DFT results

## rhombohedral BaLa2SnO6 (No. 148)
WC results
lowest optical-branch frequency at the BZ center (negative for an imaginary mode): 82.01 cm-1

## trigonal MnTiSb2 (No. 164)
DFT (PBEsol) results
lowest optical-branch frequency at the BZ center (negative for an imaginary mode): 137.1 cm-1

## triclinic C12H11Cl3CoN6 (No. 2), at 1 GPa
rVV10 results
lowest optical-branch frequency at the BZ center (negative for an imaginary mode): 16.80 cm-1

## hexagonal KGeP (No. 186)
PET-MAD-S 1.6 (machine-learned potential) results
lowest optical-branch frequency at the BZ center (negative for an imaginary mode): 60.36 cm-1

## rhombohedral CdSc4Ir2 (No. 166)
DFT (PBEsol) results
lowest optical-branch frequency at the BZ center (negative for an imaginary mode): 79.13 cm-1

## orthorhombic CoNiCu3 (No. 44)
EAM (force field) results
lowest optical-branch frequency at the BZ center (negative for an imaginary mode): 96.80 cm-1

## monoclinic BaZrS4 (No. 15)
SevenNet-l3i5 (machine-learned potential) results
lowest optical-branch frequency at the BZ center (negative for an imaginary mode): 25.27 cm-1

## Cs2LiVI6 (P-3m1)
PET-OMat-S (machine-learned potential) results
lowest optical-branch frequency at the BZ center (negative for an imaginary mode): 17.90 cm-1

## tetragonal Ti2Ta5 (No. 139)
PET-OMAD-S (machine-learned potential) results
lowest optical-branch frequency at the BZ center (negative for an imaginary mode): 47.85 cm-1

## trigonal CoAu2SnIn (No. 156)
MACE-MPA-0 (machine-learned potential) results
lowest optical-branch frequency at the BZ center (negative for an imaginary mode): 56.73 cm-1

## rhombohedral Pb4GeSe4Te (No. 160)
PET-OMAD-S (machine-learned potential) results
lowest optical-branch frequency at the BZ center (negative for an imaginary mode): 27.29 cm-1

## cubic ErOH (No. 216)
MACE-MPA-0 (machine-learned potential) results
lowest optical-branch frequency at the BZ center (negative for an imaginary mode): 234.9 cm-1